Simulation summary

Formula & Symmetry & Functional & Result \\
\hline
Al₅Cu₂Ni₂Ir & Cm & MACE-MPA-0 (machine-learned potential) & G_Hill 69.52 GPa; VRH Young's modulus 176.3 GPa; ν (Hill average) 0.268; polycrystalline P-wave velocity 5.696 km s⁻¹; aggregate shear-wave velocity V_S 3.207 km s⁻¹; Debye temperature from elastic constants 440.3 K \\
Y2Sc3InN6 & Cm & PET-OMAD-S+D3(BJ) (machine-learned potential) & G_Hill 127.2 GPa; VRH Young's modulus 311.8 GPa; highest Γ-point phonon frequency of the simulation cell 657.0 cm-1; enthalpy of mixing ΔH_mix from the C2/m end members Sc₅InN₆ and Y₅InN₆ 40.38 meV atom⁻¹ \\
Na₂K₂H₄Se₃S & Cm & PET-OMat-S+D3(BJ) (machine-learned potential) & G_Hill 5.92 GPa; VRH Young's modulus 15.73 GPa; highest Γ-point phonon frequency of the simulation cell 2560 cm-1; enthalpy of mixing ΔH_mix from the Pm end members KNaH₂S₂ and KNaH₂Se₂ 3.220 meV atom⁻¹; ν (Hill average) 0.329; polycrystalline P-wave velocity 3.006 km s⁻¹ \\
TiHf₄C₅ & C2/m & PET-MAD-S 1.6 (machine-learned potential) & G_Hill 176.3 GPa; VRH Young's modulus 417.9 GPa \\
Pd₄Se₇S & R3 & PET-OMat-S (machine-learned potential) & G_Hill 13.04 GPa; VRH Young's modulus 37.08 GPa; highest Γ-point phonon frequency of the simulation cell 303.7 cm-1; ν (Hill average) 0.422; polycrystalline P-wave velocity 3.740 km s⁻¹; aggregate shear-wave velocity V_S 1.375 km s⁻¹ \\
TaScO₄ & Pc & DFT (LDA) & G_Hill 105.6 GPa; VRH Young's modulus 268.3 GPa \\
RbKLa2Te4 & C2/m & PET-OMat-S (machine-learned potential) & G_Hill 13.59 GPa; VRH Young's modulus 34.30 GPa; ν (Hill average) 0.262; polycrystalline P-wave velocity 3.010 km s⁻¹; aggregate shear-wave velocity V_S 1.711 km s⁻¹; Debye temperature from elastic constants 164.5 K \\
Pb₂TeS & P4/mmm & rev-vdW-DF2 & G_Hill 25.71 GPa; VRH Young's modulus 64.66 GPa; enthalpy of mixing ΔH_mix from the Fm3̄m end members PbS and PbTe 86.42 meV atom⁻¹; ν (Hill average) 0.257; polycrystalline P-wave velocity 3.260 km s⁻¹; aggregate shear-wave velocity V_S 1.864 km s⁻¹ \\